DFT results

Crystal  Space group  Case  Theory  Magnetic moment of Au [μB]
Ni  Fm-3m, #225  foreign Au atom on the (111) crystal face, Au adatom at an hcp hollow site on the terrace, unreconstructed vicinal (557) surface, A-type steps, terrace width 12.0 Å, one Au per 7.3 Å of step length  GGA-PBEsol  0.1